The reaction [C5H13O2Si]* + Ru(dmbd)(CO)3 → [C5H13O2Si]Ru(dmbd)(CO)2* + CO (Ru(dmbd)(CO)3 = tricarbonyl(2,3-dimethylbutadiene)ruthenium) at a full inhibitor layer of trimethoxy(propyl)silane (bound by Si(nPr)(OMe)3 + H* → SiC5H13O2* + CH4O; 2.8 per nm²) on OH-terminated amorphous SiO2 (4.1 OH nm⁻²) (slab cell with a surface area of 1.45 nm²) was studied in r2SCAN+rVV10 (remark: one patch of a glass that a learned potential made; the slab has a lower form), where its length of the reacting Ru–O bond in the transition-state structure equals 2.67 Å and its length of the reacting Ru–C bond in the transition-state structure equals 2.86 Å.